Simulation summary

formula & space group & system & method & volume per atom [Å³ per atom] \\
\hline
HfAu8 & I4/mmm, #139 & - & MACE-MPA-0 (machine-learned potential) & 18.3 \\
Mn3AuN & P-4m2, #115 & +3% biaxial strain in the (110) plane & MACE-MPA-0 (machine-learned potential) & 13.1 \\
Pt2ZnAl2 & P-3m1, #164 & at 8 GPa & PET-MAD-S 1.6 (machine-learned potential) & 15.2 \\
InGa6As5P2 & Imm2, #44 & - & GFN1-xTB (tight binding) & 23.7 \\
AuSbO2 & R-3m, #166 & -3% biaxial strain in the (0001) plane & r2SCAN & 16.7 \\
La2TiNiO6 & R-3, #148 & - & PET-OMat-S (machine-learned potential) & 12.3 \\
TiTaRe3 & Fmm2, #42 & -2.4% biaxial strain in the (001) plane & PBEsol & 14.8 \\
KIn2GaI4 & P2/m & - & PET-OMat-S (machine-learned potential) & 42.8 \\